{"formula": "Mo3S5Te", "case": "phosphorus replacing sulfur (site 3 of 5) in a sheet, site fraction 1/15", "xc": "DFT (LDA)", "remark": "doubtful", "EA [eV]": 5.21}
{"formula": "trigonal YCuS2", "sg": "P3m1", "case": "(11-20) facet, d_slab = 5.8 Å", "xc": "MS1", "computed electronic band gap [eV]": 1.48}
{"formula": "orthorhombic Ca2Ir2Ga", "sg": "Immm", "case": "(100) facet, d_slab = 6.0 Å", "xc": "DFT-PBEsol", "remark": "doubtful", "DOS within ~0.2 eV of EF [states/eV per atom]": 0.720}
{"formula": "tetragonal Ta5Ru", "sg": "P4/mmm", "case": "(110) facet, d_slab = 11.3 Å", "xc": "DFT-PBEsol", "DOS within ~0.2 eV of EF [states/eV per atom]": 0.945}
{"formula": "trigonal Ga2SiGeO6", "sg": "P31m", "xc": "TASK", "conduction-band effective mass [m0]": 0.34}
{"formula": "monoclinic Ag3Zn3Ga2", "sg": "C2/m", "case": "(010) facet, d_slab = 8.5 Å", "xc": "DFT-PBEsol", "workfunction [eV]": 4.28}
{"formula": "monoclinic Sc3HfAl8", "sg": "Cm", "case": "neutral scandium vacancy (next to 12 Al, 1 Hf and 3 Sc), relative to the pure elements, supercell of 36 atoms", "xc": "DFT-HSE06", "remark": "doubtful: it includes the strain energy of another functional's geometry", "energy of formation [eV]": 2.85}
{"formula": "triclinic GeSiC", "sg": "P1", "case": "neutral germanium vacancy (site 1 of 4), 48 atoms/cell", "xc": "DFT-HSE06", "DOS within ~0.4 eV of EF [states/eV per atom]": 0.081}
{"formula": "triclinic Pd3InAs", "sg": "P1", "xc": "HSEsol", "DOS within ~0.4 eV of EF [states/eV per atom]": 0.298}
{"formula": "güggenite (MgCu2O3)", "case": "antimony replacing magnesium, site fraction 1/8", "xc": "DFT-r2SCAN", "DOS within ~0.4 eV of EF [states/eV per atom]": 0.417}
{"formula": "rhombohedral GaS", "sg": "R-3m", "case": "silicon replacing sulfur, site fraction 1/14", "xc": "DFT-HSE06", "computed HOMO-LUMO gap [eV]": 0.953}
{"formula": "triclinic CaSc2Zr3N6", "sg": "P-1", "case": "bismuth replacing zirconium (site 2 of 2), site fraction 1/9", "xc": "DFT-r2SCAN", "substitution energy E_sub [eV]": 6.83}
{"formula": "orthorhombic CoFeNiO4", "sg": "Imma", "xc": "DFT-r2SCAN", "highest spin moment of any atom [Bohr magnetons]": 3.784}
{"formula": "RhCo2Pt", "sg": "P4/mmm", "case": "neutral H interstitial, 32-atom cell, from the pure elements", "xc": "DFT-PBEsol", "energy of formation [eV]": 0.14}
{"formula": "orthorhombic KBa4Bi3O", "sg": "Fmmm", "case": "europium replacing barium, site fraction 1/16", "xc": "DFT-PBEsol", "lattice parameter along the a axis [angstrom]": 12.58, "lattice constant b [angstrom]": 12.61, "unit-cell parameter c [angstrom]": 16.49, "average distance from the impurity site to its closest neighbour [angstrom]": 2.243, "relative change in volume per atom [%]": -1.105}
{"formula": "monoclinic Ta2NbVO10", "sg": "Pm", "xc": "DFT-r2SCAN", "volume per atom [Å^3/atom]": 16.5}
{"formula": "La2PtPd3Al4", "sg": "P-4m2", "case": "Ni substituting for Al (site 2 of 3), 1 in 16", "xc": "DFT-PBEsol", "DOS within ~0.4 eV of EF [states/eV per atom]": 0.728}
{"formula": "V3Al", "sg": "Pm-3n", "xc": "PBEsol+DMFT", "max. long-lived d moment (PM state) [Bohr magnetons]": 0.475, "max. d-shell μ_inst [Bohr magnetons]": 1.951}
{"formula": "rhombohedral Mg4Pt2PdAg", "sg": "R-3m", "xc": "BEEF-vdW", "DOS within ~0.4 eV of EF [states/eV per atom]": 0.331}
{"formula": "orthorhombic Ba2IrPdIn4", "sg": "Amm2", "case": "(010) facet, d_slab = 9.0 Å", "xc": "DFT-r2SCAN", "mean nearest-neighbor separation [angstrom]": 2.799, "slab thickness d between the centres of the outermost atoms [angstrom]": 7.169, "shortest nearest-neighbor distance [angstrom]": 2.686}
{"formula": "PbSnTe2", "case": "(11-20) film, about 9 Å thick ({110} on the underlying cubic axes), with S for the outermost Te", "xc": "DFT-r2SCAN", "EA [eV]": 3.58}
{"formula": "tetragonal YAu2GaAl", "sg": "P4/nmm", "case": "neutral gallium vacancy, 30 atoms/cell", "xc": "DFT-r2SCAN", "DOS within ~0.4 eV of EF [states/eV per atom]": 0.427}
{"formula": "Y2Au2Pb", "sg": "P42/mnm", "case": "Ag substituting for Pb, 1 in 8", "xc": "DFT-PBEsol", "DOS within ~0.4 eV of EF [states/eV per atom]": 0.531}
{"formula": "Hf3S4Se2", "sg": "P31m", "case": "sheet, 2 layers", "xc": "HSEsol", "remark": "doubtful", "EA [eV]": 4.93}
{"formula": "rhombohedral MgZr2N", "sg": "R3m", "case": "(11-20) facet, d_slab = 6.5 Å", "xc": "r2SCAN+rVV10", "DOS within ~0.2 eV of EF [states/eV per atom]": 0.817}
{"formula": "orthorhombic Cd2HgS2Te", "sg": "Imm2", "xc": "DFT-HSE06", "ΔHf [eV per atom]": -0.55}
{"formula": "rhombohedral Rh3Al4", "sg": "R-3m", "case": "neutral hydrogen interstitial, supercell size: 28 atoms, chemical potential limit: Rh-rich", "xc": "DFT-PBEsol", "energy of formation [eV]": -0.05}
{"formula": "hexagonal Ti4InC2P", "sg": "P-6m2", "xc": "DFT-PBEsol", "DOS within ~0.4 eV of EF [states/eV per atom]": 0.499}
{"formula": "InMnI3", "case": "(110)-cut slab, thickness ≈ 8 Å, indices referred to the ordered cell", "xc": "DFT-HSE06", "remark": "not the ground state", "net magnetic moment μ [μ_B/atom]": 1.00}
{"formula": "tetragonal TaWGe2Si2", "sg": "P4/mmm", "case": "neutral germanium vacancy, relative to the pure elements, supercell of 24 atoms", "xc": "DFT (LDA)", "remark": "doubtful: it includes the strain energy of another functional's geometry", "energy of formation [eV]": 2.96}
{"formula": "triclinic Ag17Cu3", "sg": "P1", "xc": "DFT-r2SCAN", "lattice parameter along the a axis [angstrom]": 6.398, "lattice constant b [angstrom]": 7.538, "unit-cell parameter c [angstrom]": 7.562}
{"formula": "tetragonal Ba2Sc2Sb2P", "sg": "I4/mmm", "xc": "DFT-r2SCAN", "lattice parameter along the a axis [angstrom]": 4.980, "unit-cell parameter c [angstrom]": 17.73, "density ρ [g cm⁻³]": 4.826, "mean nearest-neighbor separation [angstrom]": 2.870, "shortest nearest-neighbor distance [angstrom]": 2.490}